Within DFT-PBE, Cu2InGaO4 (space group P-3m1) is found to have a C44 of 23.70 GPa.
A neutral N-site vacancy (site 2 of 4) in ScAl5N6 (space group R3) (24-atom cell, from the pure elements) was studied in DFT (LDA), where its energy of formation equals 5.46 eV.